First-principles data

Calculations on Y₂GeS₅ (P2₁/c) with r2SCAN yield an average electron effective mass of 1.10 m_e.
Calculations on BaAg₂Te₂ (Pnma) with r2SCAN+rVV10 yield an average electron effective mass of 0.49 m_e.
Calculations on Fr₃NaBr₄ (Cmmm) with r2SCAN+rVV10 yield an average electron effective mass of 0.36 m_e.
Calculations on BiAuF8 (P21/m) with r2SCAN+rVV10 yield an average electron effective mass of 2.20 m_e.
With r2SCAN+rVV10, we obtain for VS₂I₂ (P1̄) an average electron effective mass of 6.90 m_e.
With r2SCAN+rVV10, we obtain for K₃LuAs₂ (Ibam) an average electron effective mass of 0.35 m_e.
Calculations on Tl₂PaI₂Br₄ (C2/m) with r2SCAN+rVV10 yield an average electron effective mass of 4.80 m_e.
With r2SCAN, we obtain for SrY₂Si₂S₈ (Cc) an average electron effective mass of 4.40 m_e.